When Mg_Ga in β-gallium oxide [No. 12] (charge -1, on the Ga site with 6 O at 1.94 to 2.07 Å, atom: Ga with 6 O at 1.90 to 2.11 Å, 3.0 Å from the defect) is calculated with r2SCAN meta-GGA, the ground-state Bader charge of Ga is 1.99 e and the defect-induced change in the Bader charge on gallium is -0.01 e.

When Ge_Ga in gallium nitride (GaN) (charge +1, atom: Ga with 4 N at 1.93 to 1.99 Å, 3.2 Å from the defect) is calculated with r2SCAN meta-GGA, the ground-state Bader charge of Ga is 1.62 e and the defect-induced change in the Bader charge on gallium is 0.01 e.